the reaction Ru(cymene)(chd)* → Ru(cyclo[C(C(CH3)2)CHCHC(CH3)CHCH])(chd)* + H* on Ru(0001) precovered with 0.6 cymene per nm², 1.59 nm² cell, chd: 1,3-cyclohexadiene, cymene: p-cymene by RPBE//rev-vdW-DF2 → energy of the transition state less that on the clean surface, both relative to the gas 0.55 eV
fluorine-assisted abstraction CH3OH* + F* → CH3O* + HF* on Mo(110) precovered with 10.7 F per nm², 1.12 nm² cell by RPBE//rev-vdW-DF2 (remark: the layer has a lower arrangement that the search missed; the top lies below the separated reactants or products) → energy of the transition state less that on the clean surface, both relative to the gas -0.05 eV
reaction Ir(acac)3* → Ir(acac)2* + acac* on Ir(111) precovered with 3.7 NH per nm², 1.61 nm² cell, acac: acetylacetonate by r2SCAN+rVV10//rev-vdW-DF2 (remark: the same calculation in rev-vdW-DF2 missed its lab check on clean surfaces' barriers; the search may have missed a lower arrangement of the layer; the clean surface was searched harder than the layer; it binds differently on the clean surface; the clean surface's value is doubtful) → energy of the transition state less that on the clean surface, both relative to the gas 1.09 eV
oxygen-assisted abstraction RhCl(CO)2* + O* → RhCl(CO)* + CO2* on Rh(111) precovered with 6.0 O per nm², 1.01 nm² cell by rev-vdW-DF2 (remark: this method missed its lab check on clean surfaces' barriers; the layer rearranges into a higher form than its reference, and a lower one may exist; the barrier may be too low, as DFT didn't follow the whole path; the clean surface's value is doubtful) → energy of the transition state less that on the clean surface, both relative to the gas 1.26 eV